EAM (force field) run on PtNi4 (C2/m) finished: mean atomic volume = 11.3 Å3/atom
DFT (PBEsol) run on MgCdO2 (P4/mmm) finished: mean atomic volume = 11.6 Å3/atom
DFT (PBE) run on ordered Hf0.5Zr0.5Si0.5Ge0.5O4 (I-4m2) finished: mean atomic volume = 11.6 Å3/atom
PET-MAD-S 1.6+D3(BJ) (machine-learned potential) run on ordered MoS0.5Se1.5 (P2/m) finished: mean atomic volume = 20.0 Å3/atom